At the r2SCAN meta-GGA level, IrP$_{3}$O$_{9}$ (P$\bar{1}$) shows a ρ of 3.93 g/cm³, a signed distance to the hull of all other phases (positive above) of -35 meV per atom and a cohesive energy E$_{c}$ of 5.24 eV/atom.